Simulation summary

tetragonal beta-bismuth trioxide, hole-type charge carriers by HSE06+SOC => thermoelectric power (TEP) at 900 K with doping of 1e+18 per cubic centimetre 847 μV K⁻¹, thermoelectric power (TEP) at 900 K with doping of 1e+19 per cubic centimetre 649 μV K⁻¹, thermoelectric power (TEP) at 900 K with doping of 1e+20 per cubic centimetre 451 μV K⁻¹, thermoelectric power (TEP) at 900 K with doping of 1e+21 per cubic centimetre 254 μV K⁻¹
SnGeS2 (No. 31) by r²SCAN and r²SCAN+rVV10 => maximum Pockels coefficient r_max 2.69 pm/V, maximum n³r 108 pm/V, largest n³r divided by the dielectric constant along the field 4.06 pm/V
RbCuPdSe5 (No. 11), hole-type charge carriers by r²SCAN+SOC (remark: The undoped crystal's own electrons and holes change the coefficient by 10 μV/K or more up to 10¹⁸ per cm³ at 900 K, and the second set's often at heavier doping and lower temperature too. Those values hang on the gap, and on giving electrons and holes the same relaxation time. r2SCAN usually makes a gap too narrow. HSE06 gives these bands a gap of 1.75 eV) => largest ratio of power factor to scattering time at 300 K 15 ×10¹⁰ W/(m K² s), largest ratio of power factor to scattering time at 600 K 21 ×10¹⁰ W/(m K² s), largest ratio of power factor to scattering time at 900 K 23 ×10¹⁰ W/(m K² s)
bismuth copper oxyselenide (No. 129) by HSE06+SOC => intrinsic carrier concentration ni at T = 600 K 7.3e+16 cm^-3, intrinsic carrier concentration ni at T = 900 K 1.6e+18 cm^-3